Relaxed structures from a DFT study of S on N's site next to Zr on Al's site in AlN (P63mc)

They can include metastable forms, forms that only their symmetry keeps from distorting, and reference structures, such as a clean host or a free molecule. Many lattices were held, and may come from another functional. Learned potentials proposed many of the starting structures, and made any amorphous part.

A supercell with the defect (79 Al, 79 N, 1 S and 1 Zr atoms, charge +1, net moment 1 μB), relaxed in HSE06:
160
Lattice="-12.4285 0 0 6.2142 -5.3817 9.9579 -1.5536 13.4542 0" pbc="T T T"
Al -12.437 1.778 0.008
Al -9.309 1.774 0.001
Al -6.216 1.793 0.01
Al -3.11 1.801 0.015
Al -4.661 4.481 0.001
Al -6.195 7.169 -0.001
Al -3.126 7.17 -0.001
Al -7.756 9.887 0.012
Al -4.662 9.87 -0.001
Al -1.564 9.888 0.01
Al -12.426 12.56 0.007
Al -9.319 12.556 0.01
Al -6.209 12.566 0.003
Al -3.118 12.56 0.001
N -10.873 4.244 1.798
N -9.064 7.303 1.772
N -0.256 7.304 1.771
N -10.872 -0.909 1.902
N -7.761 -0.913 1.908
N -4.651 -0.878 1.902
N -1.572 -0.895 1.899
N -9.297 1.743 1.898
N -0.021 1.745 1.903
N -6.214 1.79 1.909
N -3.11 1.801 1.91
N -7.775 4.485 1.903
N -4.662 4.478 1.906
N -1.545 4.487 1.903
Zr -10.877 6.372 1.933
N -6.17 7.178 1.892
N -3.153 7.181 1.893
N -10.875 9.841 1.895
N -7.737 9.909 1.904
N -4.663 9.877 1.897
N -1.583 9.91 1.901
Al -10.872 0.883 2.481
Al -7.752 0.874 2.494
Al -4.657 0.906 2.498
Al -1.575 0.883 2.492
Al -9.31 3.526 2.481
Al -0.01 3.528 2.483
Al -6.215 3.579 2.493
Al -3.107 3.586 2.495
Al -7.689 6.282 2.485
Al -4.661 6.271 2.489
Al -1.632 6.284 2.485
Al -9.274 9.019 2.488
Al -6.204 8.972 2.48
Al -3.117 8.977 2.48
Al -0.047 9.02 2.488
Al -10.874 11.652 2.485
Al -7.746 11.683 2.493
Al -4.668 11.663 2.492
Al -1.569 11.686 2.485
N -9.322 -1.802 4.384
N -6.193 -1.77 4.395
N -3.117 -1.794 4.396
N -0.012 -1.768 4.383
N -7.747 0.876 4.396
N -4.658 0.907 4.403
N -1.58 0.885 4.396
N 1.555 0.887 4.386
N -9.294 3.529 4.387
N -0.027 3.53 4.387
N -6.217 3.582 4.398
N -3.104 3.588 4.399
N -7.711 6.284 4.39
N -4.661 6.27 4.385
N -1.61 6.287 4.389
S 1.552 6.275 4.369
N -9.283 9.025 4.389
N -6.209 8.967 4.387
N -3.112 8.973 4.388
N -0.04 9.026 4.391
Al -7.764 -0.914 4.97
Al -4.652 -0.879 4.993
Al -1.567 -0.9 4.973
Al 1.554 -0.905 4.975
Al -9.299 1.741 4.972
Al -0.022 1.741 4.971
Al -6.209 1.789 4.99
Al -3.113 1.797 4.991
Al -7.769 4.481 4.979
Al -4.661 4.483 4.97
Al -1.552 4.484 4.979
Al -6.17 7.179 4.987
Al -3.152 7.182 4.986
Al -7.729 9.91 4.978
Al -4.663 9.868 4.976
Al -1.59 9.918 4.982
Al 1.553 9.869 4.985
Al 1.554 4.191 5.08
Al -9.076 7.325 5.08
Al -0.247 7.327 5.082
N -6.209 -3.592 6.873
N -3.107 -3.597 6.872
N -0.005 -3.583 6.881
N 3.106 -3.593 6.883
N -7.775 -0.911 6.862
N -4.658 -0.889 6.907
N -1.549 -0.906 6.864
N 1.553 -0.904 6.874
N -6.211 1.791 6.909
N -3.11 1.795 6.91
N 0.005 1.789 6.865
N 3.103 1.789 6.866
N 1.554 4.446 6.925
N -7.78 4.493 6.873
N -4.661 4.497 6.862
N -1.541 4.494 6.873
N -9.293 7.194 6.921
N -6.21 7.177 6.884
N -3.11 7.176 6.882
N -0.03 7.196 6.922
Al -3.092 -1.807 7.449
Al -7.786 0.877 7.438
Al -1.536 0.88 7.439
Al -6.215 3.612 7.437
Al -3.106 3.614 7.438
Al -6.226 -1.801 7.451
Al 0.001 -1.792 7.473
Al 3.103 -1.796 7.469
Al -4.659 0.897 7.501
Al 1.554 0.888 7.462
Al -0.017 3.57 7.496
Al 3.125 3.57 7.496
Al -7.75 6.275 7.499
Al -4.66 6.283 7.477
Al -1.571 6.275 7.5
Al 1.552 6.278 7.456
Al -6.211 8.971 7.475
Al -3.107 8.97 7.474
Al -0.005 8.995 7.502
Al 3.109 8.992 7.499
N -6.246 -1.819 9.336
N -3.075 -1.821 9.335
N -1.511 0.878 9.321
N 4.617 0.878 9.32
N -6.225 3.64 9.323
N -3.096 3.64 9.325
N -4.661 -4.483 9.373
N -1.544 -4.493 9.37
N 1.555 -4.474 9.386
N 4.649 -4.482 9.381
N 0.004 -1.798 9.373
N 3.103 -1.795 9.37
N 1.553 0.889 9.357
N -0.006 3.583 9.383
N 3.113 3.585 9.383
N -7.77 6.291 9.382
N -4.659 6.284 9.374
N -1.55 6.288 9.382
N 1.55 6.279 9.355
N -4.66 0.899 9.476
Al -6.331 1.864 9.838
Al -2.99 1.864 9.839
Al -4.659 -1.016 9.886
Al -1.547 -0.903 9.95
Al 4.654 -0.902 9.949
Al -4.661 4.489 9.946
